Task: estimate the r²SCAN+rVV10 result for W_Sn in chalcopyrite zinc tin diphosphide (sublattice concentration 1/8).
Answer: net μ_spin per cell 2 Bohr magnetons and maximum spin magnetic moment on a single atom 1.036 Bohr magnetons

Task: estimate the DFT (r2SCAN) result for tetragonal Zn3SSe2 (I-4m2).
Answer: volume 21.6 A^3/atom

Q: What does WC give for the (100) surface of GaAlAsSb (Pmm2) (14.6 Å film)?
A: The CBM depth below vacuum is 4.08 eV.

Task: estimate the DFT-PBEsol result for cubic La2CrGa6(110) surface (Fm-3m) (9.4 Å thick layer) (remark: not the ground state).
Answer: vacuum work function 3.97 eV

Q: What does DFT (r2SCAN) give for neutral Nb_Ti (site 1 of 3) in rhombohedral ZrTi3NbN5 (R3m) (cell size N_atoms = 40) (remark: doubtful: the cells may differ in a second way, such as a distortion that only some of them made, so their differences needn't come from the stated change)?
A: The maximum change in position of a host atom is 0.130 Å.

Task: estimate the optB88-vdW result for monoclinic Ta2NbTe4 (Pm) (remark: doubtful: it includes the strain energy of another functional's geometry).
Answer: formation energy referenced to the P63/m phases of Nb3Te4 and Ta3Te4 -1.646 meV atom⁻¹

Q: What does TM give for Al_Zn (site 2 of 2) in triclinic ordered Cd0.2Hg0.4Zn0.4Te (P1) (sublattice concentration 1/6) (remark: doubtful: it includes the strain energy of another functional's geometry)?
A: The substitution energy is 0.79 eV.

Q: What does HISS give for Pd20Te7 (R-3)?
A: The density of states within about 0.4 eV of the Fermi energy is 0.289 states/eV per atom.

Q: What does PET-OMat-S (machine-learned potential) give for Hf2WSi2 (P4/mbm)?
A: The bulk modulus B0 is 176 GPa.

Task: estimate the BEEF-vdW result for F substituting for O in MgSc2ZrO (P2/m) (1 in 6).
Answer: density of states within about 0.4 eV of the Fermi energy 0.712 states/eV per atom

Task: estimate the hybrid DFT (HSE06) result for neutral Li_Nb in hexagonal LiNbTe2 (P6_3/mmc) (32-atom supercell, referenced to the pure elements) (remark: doubtful: it includes the strain energy of another functional's geometry).
Answer: E_f 1.78 eV

Task: estimate the r²SCAN+D3(BJ) result for neutral H_i in trigonal ordered PtSSe0.6Te0.4 (P3m1) (cell size N_atoms = 45).
Answer: maximum change in position of a host atom 0.493 Å

Task: estimate the HSE12 result for Co_Sn in A15 Ta3Sn (doped with 25% cobalt).
Answer: density of states within about 0.4 eV of the Fermi energy 0.812 states/eV per atom

Q: What does PET-MAD-S 1.6 (machine-learned potential) give for monoclinic AlB2P2As(100) surface (C2) (10.3 Å thick layer)?
A: The surface energy is 1.28 J m-2.

Q: What does r²SCAN+SOC give for neutral Sc_Hf (site 2 of 3) in rhombohedral Sc3Hf5N8 (R-3m) (32-atom supercell, referenced to the pure elements)?
A: The E_f is -0.86 eV.

Task: estimate the PET-OMat-S (machine-learned potential) result for monoclinic BiSb7P6Se2 (Cm).
Answer: polycrystalline shear modulus in the Voigt-Reuss-Hill approximation 16.58 GPa, E_VRH 42.83 GPa, maximum zone-centre vibrational frequency of the computational cell 272.0 cm-1, formation energy referenced to the Pm phases of Bi4P3Se and Sb4P3Se 1.548 meV atom⁻¹, ν (Hill average) 0.291 and longitudinal sound velocity vl (polycrystalline) 3.147 km/s

Task: estimate the DFT-PBEsol result for La2Ru2Al (Immm).
Answer: lowest optical-branch frequency at the BZ center (negative for an imaginary mode) 66.33 cm-1

Task: estimate the r²SCAN+D3(BJ)-ATM result for orthorhombic Cu2SiSe3(010) surface (Imm2) (11.5 Å thick layer).
Answer: ionization potential 4.50 eV

Task: estimate the optPBE-vdW result for hexagonal Ta2CoAl3 (P6_3/mmc).
Answer: density of states within about 0.4 eV of the Fermi energy 0.715 states/eV per atom

Q: What does DFT-PBEsol give for trigonal ordered InP0.25As0.25Sb0.5 (P3m1) (remark: without LO-TO splitting)?
A: The maximum zone-center phonon frequency (no LO-TO splitting) is 298 cm-1.

Q: What does DFT-PBEsol give for neutral V_Ni in orthorhombic La2YNi (Pnma) (32-atom supercell, referenced to the pure elements)?
A: The E_f is 0.99 eV.

Q: What does r²SCAN+SOC give for BaCuPS4 (I-4)?
A: The conduction-band effective mass is 1.65 m0.

Task: estimate the PET-OMat-S (machine-learned potential) result for P_Se in orthorhombic ordered Cd0.75Zn0.25S0.5Se0.5 (Cmm2) (sublattice concentration 1/8).
Answer: substitution energy 1.65 eV

Q: What does DFT-PBEsol give for orthorhombic BaRu2Ge2(010) surface (Fddd) (7.9 Å thick layer)?
A: The density of states within about 0.2 eV of the Fermi energy is 0.774 states/eV per atom.